Computed values

## rhombohedral Y3InO6 [R-3], point defect Mg_Y
r²SCAN with HSE06 band edges results
remark: further charges may be stable
unpaired electrons (charge +1): 0.00
unpaired electrons (charge 0): 1
unpaired electrons (charge -1): 0.00

## tetragonal Ta4Co5As5 [I-4], point defect V_As, 2c position, (x, y, z) = (0, 0.5, 0.25)
r²SCAN with HSE06 band edges results
remark: further charges may be stable
unpaired electrons (charge +1): 0.00
unpaired electrons (charge 0): 1

## Zn2TaN3 [Cmc21], Fe on Zn's site
r²SCAN with HSE06 band edges results
unpaired electrons (charge +2): 4
unpaired electrons (charge +1): 5
unpaired electrons (charge 0): 4
unpaired electrons (charge -1): 3

## orthorhombic LiVO2(TeO3) [P212121], point defect Mo_V
r²SCAN with HSE06 band edges results
remark: further charges may be stable
unpaired electrons (charge +1): 0.00
unpaired electrons (charge 0): 1

## monoclinic Ga7BN8 [Cm], point defect V_Ga, 4b position, fractional coordinates 0.34, 0.24, 0.17
r²SCAN with HSE06 band edges results
remark: further charges may be stable
unpaired electrons (charge +2): 1
unpaired electrons (charge +1): 0.00
unpaired electrons (charge 0): 1
unpaired electrons (charge -2): 1
unpaired electrons (charge -3): 0.00

## tetragonal Cu2InAlSe4 [I-42m], point defect In_Cu
r²SCAN with HSE06 band edges results
remark: further charges may be stable
unpaired electrons (charge +2): 0.00
unpaired electrons (charge +1): 1

## zinc-blende magnesium selenide [F-43m], point defect V_Se
r²SCAN+rVV10 with HSE06 band edges results
unpaired electrons (charge +2): 0.00
unpaired electrons (charge +1): 1
unpaired electrons (charge 0): 0.00

## monoclinic Sr3ScP3 [P21/c], point defect Mn_Sc
r²SCAN+rVV10 with HSE06 band edges results
remark: further charges may be stable
unpaired electrons (charge +2): 2
unpaired electrons (charge +1): 3
unpaired electrons (charge 0): 4
unpaired electrons (charge -1): 5

## hexagonal silver aluminate [P63/mmc], point defect Be_Al
r²SCAN with HSE06 band edges results
remark: further charges may be stable
unpaired electrons (charge 0): 1
unpaired electrons (charge -1): 0.00

## hexagonal Ba3(BO3)P [P63/mmc], point defect V_B
r²SCAN with HSE06 band edges results
remark: further charges may be stable
unpaired electrons (charge -1): 0.00
unpaired electrons (charge -2): 1
unpaired electrons (charge -3): 0.00

## orthorhombic La3AlO6 [Cmc21], point defect N_O, 4a (0, 0.45, 0.69)
r²SCAN with HSE06 band edges results
remark: further charges may be stable
unpaired electrons (charge +3): 2
unpaired electrons (charge +2): 1
unpaired electrons (charge 0): 1
unpaired electrons (charge -1): 0.00

## Rb3Ac2BiS6 [C2/m], Zr on Ac's site
r²SCAN+rVV10 with HSE06 band edges results
remark: further charges may be stable
unpaired electrons (charge +1): 0.00
unpaired electrons (charge 0): 1
unpaired electrons (charge -2): 1
unpaired electrons (charge -3): 0.00

## orthorhombic CsTaB2O6 [Pmn21], point defect V_O, 2a (0, 0.04, 0.38)
r²SCAN with HSE06 band edges results
remark: further charges may be stable
unpaired electrons (charge +2): 0.00
unpaired electrons (charge +1): 1

## cubic CdSc2Se4 [Fd-3m], point defect Sc_i
r²SCAN+rVV10 with HSE06 band edges results
remark: further charges may be stable
unpaired electrons (charge +3): 0.00
unpaired electrons (charge +2): 1
unpaired electrons (charge +1): 0.00

## trigonal Sr2Zn2O2SeS [P3m1], point defect V_Se
r²SCAN with HSE06 band edges results
unpaired electrons (charge +2): 0.00
unpaired electrons (charge 0): 0.00
unpaired electrons (charge -1): 1

## rhombohedral K2Zr(BO3)2 [R-3m], point defect V_Zr
r²SCAN with HSE06 band edges results
unpaired electrons (charge -2): 0.00
unpaired electrons (charge -3): 1
unpaired electrons (charge -4): 0.00

## triclinic Hf2ON2 [P1], point defect Fe_Hf, 1a (0.53, 0.76, 0.72)
r²SCAN with HSE06 band edges results
remark: further charges may be stable
unpaired electrons (charge +1): 3
unpaired electrons (charge 0): 4
unpaired electrons (charge -1): 5
unpaired electrons (charge -2): 4

## β-PtO2 [Pnnm], N on O's site
r²SCAN with HSE06 band edges results
unpaired electrons (charge +1): 0.00
unpaired electrons (charge 0): 1
unpaired electrons (charge -1): 0.00

## orthorhombic Si2(CN2)N2 [Aea2], point defect Al_Si
r²SCAN with HSE06 band edges results
remark: further charges may be stable
unpaired electrons (charge 0): 1
unpaired electrons (charge -1): 0.00

## rhombohedral ordered Cd0.5Zn0.5Te [R3m], point defect Te_Cd
r²SCAN+rVV10 with HSE06 band edges results
unpaired electrons (charge +2): 0.00
unpaired electrons (charge +1): 1
unpaired electrons (charge 0): 0.00
unpaired electrons (charge -1): 1
unpaired electrons (charge -2): 0.00

## rhombohedral Ba2MgC6O6N6 [R-3], point defect La_Ba
r²SCAN with HSE06 band edges results
remark: further charges may be stable
unpaired electrons (charge +1): 0.00
unpaired electrons (charge 0): 1

## monoclinic GeAs2O4 [P21/c], point defect N_O, Wyckoff 4e, x = 0.17, y = 0.23, z = 0.81
r²SCAN with HSE06 band edges results
unpaired electrons (charge +1): 0.00
unpaired electrons (charge 0): 1
unpaired electrons (charge -1): 0.00

## orthorhombic Rb4Mg3H10 [Cmce], point defect Sr_Rb, 8f (0, 0.04, 0.36)
r²SCAN with HSE06 band edges results
remark: further charges may be stable
unpaired electrons (charge +1): 0.00
unpaired electrons (charge 0): 1

## monoclinic AgC3O5N5 [P21/c], point defect V_O, Wyckoff 4e, x = 0.1, y = 0.66, z = 0.47
r²SCAN with HSE06 band edges results
remark: Its formation energy is below zero at every Fermi level, so either the crystal takes up this defect in bulk, or a competing phase that would limit it isn't listed
unpaired electrons (charge +1): 1
unpaired electrons (charge 0): 0.00